Calculated properties

[DFT-PBEsol] corundum-type Ti2O3 (R-3c), element: Ti: principal EFG component Vzz at Ti = -1.95 10²¹ V/m², EFG asymmetry parameter η at Ti = 0.00, CQ(⁴⁹Ti) = 11.63 MHz, frequency of ⁴⁹Ti's highest NQR line = 2.49 MHz